Calculated properties

We ran DFT-PBE on zinc silicon nitride (ZnSiN2) (space group P3m1) and found that its average electron effective mass is 0.24 m₀.
When Li6SbAs (space group Amm2) is calculated with AM05, the average electron effective mass is 0.28 m₀.
When BaCaZrTiO6 (space group F-43m) is calculated with DFT-PBEsol, the average electron effective mass is 0.58 m₀.
We ran DFT-PBEsol on RbBa2PCl2 (space group P-6m2) and found that its average electron effective mass is 0.35 m₀.
When YSc2Al2N5 (yttrium scandium aluminum nitride) (space group C2/m) is calculated with revTPSS, the average electron effective mass is 0.30 m₀.
We ran DFT-PBEsol on ScGa2PO7 (space group Cm) and found that its average electron effective mass is 0.47 m₀.
We ran DFT-PBEsol on BaTaSbO6 (space group P312) and found that its average electron effective mass is 0.56 m₀.
We ran PBE+D3(BJ) on a 2D sheet of WSeTe (space group P-3m1) (2-layer) and found that its average electron effective mass is 0.52 m₀.